Computed values

compound, symmetry, case, measured, theory, remark, electron affinity χ [eV]
ordered Zr0.25Ti0.75Se2, -, "neutral zirconium on the titanium site (Zr_Ti) in a sheet, 36-atom supercell", -, r2SCAN, -, 5.45
RbSiH3(001) surface, P21/m, 13.2 Å thick, -, HISS+SOC, -, 1.75
ordered Ga0.4Al0.6As0.6Sb0.4(100) surface, Imm2, 8.3 Å thick, -, PBEsol, -, 4.20
Mo2S2SeTe, -, sheet, -, r2SCAN, doubtful, 3.75
ordered Sn0.5Ge0.5O2(100) surface, I41md, 9.8 Å thick, -, r2SCAN, doubtful: the cell isn't fully relaxed, 6.08
ordered In0.25Al0.75P0.5Sb0.5(11-20) surface, P3m1, 8.3 Å thick, -, PBEsol, -, 3.94
HMnCl3, P-1, "sheet, 1 layer", -, HSE06, not the ground state, 2.75
CrSeI, P21/m, "sheet, 2 layers", -, rVV10, -, 4.54
Ba2GeBi2(010) surface, C2/m, 6.9 Å thick, -, PBEsol, -, 2.85
LaHBr2, P63/mmc, "free-standing 2D crystal, 1-layer", -, HSE06+D3, -, 2.69
HfS2, R-3m, "sheet, 3 layers", -, r2SCAN+D3(BJ), -, 5.23
CdSnSb2, -, "(110) slab, around 14 angstroms thick, outermost antimony swapped out for arsenic", -, PBEsol, -, 4.42
Cs2MgI4, I4/mmm, "(100) surface, 5.8 Å film", -, r2SCAN, -, 1.92
SnO, P212121, "(010) surface, 10.9 Å film", "SnO (P4/nmm): electron affinity 3.8 eV (printed film about 4 nm thick, UPS)", sX-LDA, -, 3.72
Li2ReBr6, P-31m, "sheet, 1 layer", -, r2SCAN, not the ground state, 4.96
Al2GeO5(001) surface, Cmcm, 9.4 Å thick, -, WC, -, 4.04
Mg2VBr6, C2/m, "free-standing 2D crystal, 1-layer", -, rev-vdW-DF2, -, 3.50
Cs2GeBr6, Fm-3m, "(110) surface, 15.1 Å film", -, r2SCAN, -, 5.35
h-BN, P63/mmc, "free-standing 2D crystal, 1-layer", "BN (cubic, F-43m): electron affinity -0.3 eV", rev-vdW-DF2, -, 1.68
Fr2Na3Br5(010) surface, C2/m, 9.3 Å thick, -, PBEsol, -, 2.16
CoPTe(010) surface, P21/c, 11.5 Å thick, -, r2SCAN, -, 4.83
alpha-TeO2, P41212, "(100) surface, 7.3 Å film", -, LDA, -, 3.03
Pb2AuI7(100) surface, P-1, 8.6 Å thick, -, HSE06, -, 4.83
RbScO2, -, "(110) slab, thickness: approx. 10 Å, indexing: ordered cell, substitution: K for outermost Rb", -, HSE06, -, 1.32